First-principles data

Si–N bond cleavage by F⁻ in the silicon nitride cluster model Si(OH)3-NHSiH3 in aqueous solution, 3 added explicit waters, c(etchant) = 1 mol/L, along the associative path by ωB97M-V/C-PCM//B3LYP-D4 (remark: this method missed its lab check; in ωB97M-V/SMD it lies below a neighboring minimum, so is no barrier from that side) => G_rel of the 3rd TS (H transfer, T = 25 °C, zero at separated reactants) 61.1 kJ mol⁻¹
Si–O bond cleavage in Si(OSiH3)(OH)2-OSiH3 (a cluster model of SiO2) by H3PO4 together with H3O⁺ in aqueous solution, with 3 extra water molecules treated explicitly, 1 mol L⁻¹ preassembled etchant, via an associative pathway by ωB97M-V/C-PCM//B3LYP-D4 (remark: this method missed its lab check; in ωB97M-V/SMD it lies below a neighboring minimum, so is no barrier from that side) => free energy of the third transition state (Si-O bond breaking) with respect to the isolated reactants at 25 °C 62.5 kJ mol⁻¹
HF-induced splitting of InCl2(H2O)-AsH2 (InAs model cluster) at its In–As bond under aqueous conditions, 1 M etchant, 3 more waters treated explicitly, bond from the metal to the incoming group forms first by ωB97M-V/C-PCM//B3LYP-D4 (remark: this method missed its lab check; the vibrations don't confirm a saddle; includes the metal's uptake of water; the metal may hold too few waters) => free energy of the third transition state (In-As bond breaking) with respect to the isolated reactants at 25 °C 38.0 kJ mol⁻¹
aqueous cleavage of the Si-Si bond of Si(OSiH3)(SiH3)2-SiH3 (a cluster model of silicon under its native oxide) by water, 3 additional explicit water molecules, pure water, associative mechanism by PBE0-D3(BJ)/SMD//B3LYP-D4 (remark: this method missed its lab check; in ωB97M-V/SMD it lies below a neighboring minimum, so is no barrier from that side) => ΔG‡ of TS3 (step with 3 H transfers) with respect to the separated reactants at 25 °C 93.6 kJ mol⁻¹
attack of F⁻(aq) that cleaves the Hf–O linkage in HfF3–OSi(OH)3 (a molecular model of hafnium silicate), 1 M etchant, 3 more waters treated explicitly, bond from the metal to the incoming group forms first by LC-ωPBE-D3(BJ)/SMD//B3LYP-D4 (remark: this method missed its lab check; no saddle was found, so a constrained structure stands in for it; includes the metal's uptake of water; the metal may hold too few waters; forms with a further bridge, which can be much lower, were left out) => free energy of the third transition state (Hf-O bond breaking) with respect to the isolated reactants at 25 °C -53.3 kJ mol⁻¹
the aqueous cleavage of the Si-Si bond of Si(OH)2F-SiH3 (a cluster model of silicon) by F⁻, 3 further explicit waters, etchant at 1 mol/L, associative path by DLPNO-CCSD(T)/CBS//B3LYP-D4 plus ωB97M-V/SMD solvation (remark: this method missed its lab check; in ωB97M-V/SMD it lies below a neighboring minimum, so is no barrier from that side) => G_rel of the 3rd TS (H transfer, T = 25 °C, zero at separated reactants) 32.9 kJ mol⁻¹
hydrolytic cleavage of the silicon–oxygen bond of the SiO2 model compound Si(OSiH3)F2-OSiH3 by H3O⁺ in aqueous acid, 3 added explicit waters, c(etchant) = 1 mol/L, along the associative path by DLPNO-CCSD(T)/CBS//B3LYP-D4 plus ωB97M-V/SMD solvation (remark: this method missed its lab check; probably too high, as the hydronium must stay beside the bond) => G_rel of the 3rd TS (H transfer, T = 25 °C, zero at separated reactants) 87.7 kJ mol⁻¹, ΔG(INT4) vs. separated reactants (adduct, 25 °C) 86.4 kJ mol⁻¹, Gibbs free energy of the fifth intermediate (adduct) relative to the separated reactants at 25 °C 83.7 kJ mol⁻¹, G_rel of the 4th TS (Si–O bond-breaking step, 25 °C, separated reactants as reference) 90.6 kJ mol⁻¹, G(product complex) − G(separated reactants) at 25 °C 60.3 kJ mol⁻¹
Sn–O bond cleavage in Sn(OH)3-OSn(OH)3 (a cluster model of SnO2) by F⁻ in aqueous solution, 1 M etchant, 6 more waters treated explicitly, bond from the metal to the incoming group forms first by r2SCAN-D4/SMD//B3LYP-D4 (remark: this method missed its lab check; no saddle was found, so a constrained structure stands in for it; includes the metal's uptake of water; the metal may hold too few waters; forms with a further bridge, which can be much lower, were left out) => free energy of the third transition state (Sn-O bond breaking) with respect to the isolated reactants at 25 °C -71.2 kJ mol⁻¹
the aqueous cleavage of the Si-N bond of Si(OH)3-NHBH2 (a cluster model of SiBN) by HF with H3O⁺, 3 further explicit waters, etchant at 1 mol/L, its parts already together, associative path by ωB97M-V/SMD//B3LYP-D4 (remark: this method missed its lab check; in ωB97M-V/SMD it lies below a neighboring minimum, so is no barrier from that side) => G_rel of the 3rd TS (H transfer, T = 25 °C, zero at separated reactants) 50.9 kJ mol⁻¹, G_rel of the 4th TS (Si–N bond-breaking step, 25 °C, separated reactants as reference) 13.3 kJ mol⁻¹
aqueous cleavage of the Si-N bond of Si(NHSiH3)2F-NHSiH3 (a cluster model of silicon nitride) by NH2OH (by its O), 3 added explicit waters, c(etchant) = 1 mol/L, along the associative path by ωB97M-V/SMD//B3LYP-D4 (remark: this method missed its lab check) => free energy of the third transition state (Si-N bond breaking) with respect to the isolated reactants at 25 °C 35.3 kJ mol⁻¹, G(product complex) − G(separated reactants) at 25 °C -4.1 kJ mol⁻¹
Si-Si bond cleavage in SiH(SiH3)(OH)-SiH3 (a cluster model of silicon) by F⁻ in aqueous solution, 3 added explicit waters, c(etchant) = 1 mol/L, along the associative path by ωB97M-V/SMD//B3LYP-D4 (remark: this method missed its lab check; in ωB97M-V/SMD it lies below a neighboring minimum, so is no barrier from that side) => G_rel of the 3rd TS (H transfer, T = 25 °C, zero at separated reactants) 45.5 kJ mol⁻¹
cleavage of the Si–O bond by aqueous H2F3⁻ in the SiF3-OSiH3 cluster model of SiO2, 3 added explicit waters, c(etchant) = 1 mol/L, along the associative path by ωB97M-V/SMD//B3LYP-D4 (remark: this method missed its lab check; in ωB97M-V/SMD it lies below a neighboring minimum, so is no barrier from that side) => G_rel of the 3rd TS (H transfer, T = 25 °C, zero at separated reactants) -41.3 kJ mol⁻¹
reaction in water in which H2O2, acting with the F⁻ anion, oxidizes the Ge–Si bond of GeH2(SiH3)-SiH3 (a molecular model of SiGe), nonconcerted oxidation, 3 additional explicit H₂O, 1 M preformed etchant complex by ωB97M-V/C-PCM//B3LYP-D4 (remark: this method missed its lab check; no saddle was found, so a constrained structure stands in for it) => Gibbs free energy of TS3 (Si-O bond formation) relative to the separated reactants at 25 °C 53.0 kJ mol⁻¹
OH⁻-induced splitting of the Si–Si linkage in SiH(SiH3)2-SiH3 (a molecular model of silicon) in water with N(CH3)4⁺ present, with 3 extra water molecules treated explicitly, 1 mol L⁻¹ preassembled etchant, via an associative pathway by r2SCAN-D4/SMD//B3LYP-D4 (remark: this method missed its lab check; in ωB97M-V/SMD it lies below a neighboring minimum, so is no barrier from that side) => G_rel of the 3rd TS (H transfer, T = 25 °C, zero at separated reactants) 36.4 kJ mol⁻¹
aqueous cleavage of the Zn-O bond of Zn(OH)(H2O)2-OGa(OH)2(H2O) (a cluster model of an oxide of In, Ga, Zn or Sn, such as IGZO or ITO) by oxalic acid, 1 M etchant, 3 more waters treated explicitly, bond from the metal to the incoming group forms first by PBE0-D3(BJ)/SMD//B3LYP-D4 (remark: this method missed its lab check; in ωB97M-V/SMD it lies below a neighboring minimum, so is no barrier from that side; a structure keeps a stray imaginary mode; includes the metal's uptake of water; the metal may hold too few waters; forms with a further bridge, which can be much lower, were left out) => G_rel of the 3rd TS (H transfer, T = 25 °C, zero at separated reactants) -65.1 kJ mol⁻¹
aqueous cleavage of the Ga-O bond of Ga(OH)2(H2O)-OZn(OH)(H2O)2 (a cluster model of an oxide of In, Ga, Zn or Sn, such as IGZO or ITO) by oxalic acid, 1 M etchant, 3 more waters treated explicitly, bond from the metal to the incoming group forms first by LC-ωPBE-D3(BJ)/SMD//B3LYP-D4 (remark: this method missed its lab check; in ωB97M-V/SMD it lies below a neighboring minimum, so is no barrier from that side; includes the metal's uptake of water; the metal may hold too few waters; forms with a further bridge, which can be much lower, were left out) => G_rel of the 3rd TS (H transfer, T = 25 °C, zero at separated reactants) -39.1 kJ mol⁻¹